First-principles data

GGA-PBEsol run on Ca2SiGe3O10 (P-1, no. 2) finished: electron effective mass = 0.36 m_e
r²SCAN run on CoFeCeP2 (I-4m2, no. 119) finished: volume = 14.9 Å³/atom
HSE12 run on Al4P2AsSb (Amm2, no. 38), biaxially strained by +1.5% in the (001) plane, cell otherwise fixed finished: calculated smallest direct gap = 1.532 eV
PET-OMAD-S+D3(BJ) (machine-learned potential) run on CdAg2GeTe4 (I-42m, no. 121) finished: lowest optical phonon at the zone centre (negative if imaginary) = 29.13 cm⁻¹
r²SCAN run on lithium hexafluorotitanate (Li2TiF6) (P-31m, no. 162) (remark: doubtful) finished: hole mass (harmonic mean over directions) = 2.188 m_e
HSE06 run on Al4Ti2Sc (I4/mmm, no. 139) (remark: without LO-TO splitting) finished: highest zone-center phonon = 397 cm-1
r²SCAN-L run on NiCo2Al (P4/mmm, no. 123) finished: volume = 11.3 Å³/atom
r²SCAN run on GaIn5As3P3 (P3m1, no. 156) finished: volume = 26.2 Å³/atom
r²SCAN run on Ca2Zn2AsS2Cl (Imm2) finished: lowest optical phonon at the zone centre (negative if imaginary) = -138.4 cm⁻¹
OFR2 run on AlLi2 (Cmcm, no. 63), constrained to the Li2Ga lattice finished: calculated band gap = 0.00 eV
mBEEF run on β-magnesium silicide, ε_biax = -1.5% in the (110) plane finished: energy relative to the unstrained cell = 4.602 meV/atom, mean in-plane stress, positive in tension = -2.424 GPa
HSE06 run on InAgGeSe4 (I-4, no. 82), [001] axis strained uniaxially by +1% finished: calculated band gap = 1.89 eV [lab value: unstrained InAgGeSe4 (tetragonal): band gap = 1.58 eV]
GGA-PBEsol run on scandium tantalate (ScTaO4) (I41md, no. 109) finished: formation energy = -3.24 eV/atom
MACE-MPA-0 (machine-learned potential) run on IrPt4 (I4/m), +2% uniaxial strain along [110], other dimensions held (remark: without LO-TO splitting) finished: highest zone-center phonon = 153 cm-1
rigid-ion Morse (force field) run on NiZn5O6 (C2/m, no. 12), +1.5% shear deformation between [100] and [010] finished: energy relative to the unstrained cell = 0.740 meV/atom, shear stress = 1.740 GPa
OFR2 run on PbSnS4 (P21/c, no. 14) finished: volume = 26.0 Å³/atom
HSE12s run on AlSc6N7 (Immm, no. 71), ε_biax = -1.6% in the (001) plane finished: calculated smallest direct gap = 1.529 eV, energy relative to the unstrained cell = 9.604 meV/atom, mean in-plane stress, positive in tension = -9.083 GPa
r²SCAN+SOC run on La2Mg3Ca (P4/mmm, no. 123), constrained to the SrMg3La2 lattice finished: density of states within about 0.2 eV of the Fermi level = 0.872 states/eV per atom
LDA run on NiPtRu2 (Cmmm, no. 65), ε_biax = +2.4% in the (100) plane finished: volume = 13.3 Å³/atom
PET-OMat-S (machine-learned potential) run on AuPtCa2 (P4/mmm, no. 123) finished: formation energy = -0.85 eV/atom
LDA run on Pt3Co3Mo2CrTa3 (P-1, no. 2) finished: density of states within about 0.4 eV of the Fermi level = 0.852 states/eV per atom, spin polarisation near the Fermi level = 1.90 %, largest spin moment on one atom = 0.346 μB
r²SCAN run on ZnCd3S4 (R3m, no. 160) finished: formation energy = -0.84 eV/atom
GGA-PBEsol run on Ni2GeSi (Pmc21, no. 26) finished: resistivity at 300 K = 10.0 μΩ cm
r²SCAN run on trigonal AgC2N3 (P3121) (remark: without LO-TO splitting) finished: highest zone-center phonon = 2391 cm-1